Formula; Symmetry; System; Theory; Remark; Result
HfSiO4; I41/amd; Mn on Hf's site, net spin 4 μB at charge +1 and 3 μB at charge 0; HISS; the spin is unsure; "ΔQ in the one-dimensional configuration coordinate diagram (+1/0) 2.78 amu^½ Å; largest shift in atomic position between the relaxed +1 and 0 charge states 0.16 Å"
4H-silicon carbide; P63mc; vacancy-F pair (V_Si–F_i), at the k site of Si, total magnetic moment 1 μ_B for q = -2 and 0 μ_B for q = -3; DFT-HSE06; -; "ΔQ in the one-dimensional configuration coordinate diagram (-2/-3) 1.17 amu^½ Å; largest shift in atomic position between the relaxed -2 and -3 charge states 0.20 Å"
bixbyite yttria; -; Hf incorporated on the Y sublattice (Hf_Y), at the Y site with 6 O neighbors (average distance 2.28 Å), spin moment 0 μB in the +1 charge state and 1 μB in the 0 charge state, with the +1 charge state in a metastable structure; DFT-r2SCAN; -; "ΔQ in the one-dimensional configuration coordinate diagram (+1/0) 2.79 amu^½ Å; largest shift in atomic position between the relaxed +1 and 0 charge states 0.14 Å"
interstitial H near the polar-face SiO2/4H-SiC interfaces, model 3; -; 4.9 Å into the 4H-SiC from interface 1 (4H-SiC Si face (0001) against SiO2), q=+1 bonding 1 C + 1 Si, q=-1 bonding 3 Si; DFT-HSE06; "one site in one model; this method missed its lab check; includes rebonding"; ΔQ = (Σ mi ΔR_i²)^½ between charge states +1 and -1 2.8 amu^½ Å